Mo3Bi2O12 (P21/c, #14), hole transport
functional: r2SCAN with spin–orbit coupling
Seebeck coefficient at 900 K (doping 1e+18 per cm³): 737 μV/K
Seebeck coefficient at 900 K (doping 1e+19 per cm³): 539 μV/K
Seebeck coefficient at 900 K (doping 1e+20 per cm³): 341 μV/K
Seebeck coefficient at 900 K (doping 1e+21 per cm³): 148 μV/K